MnTiF6 (manganese(II) hexafluorotitanate) (P-1) | GGA-PBEsol | net spin moment 0.00 μ_B/atom
Ga3 Np1 (P4/mmm) | GGA-PBEsol (remark: not the ground state) | cell volume per atom 18.4 Å³/atom
Cu1 In2 S4 Ti1 (Amm2) | LDA | E_form -0.64 eV atom⁻¹
Ca1 F6 Re1 (R-3), ε = -2.4% along [0001], all other strain components zero | LDA | highest spin magnetic moment among all atomic sites 2.160 μB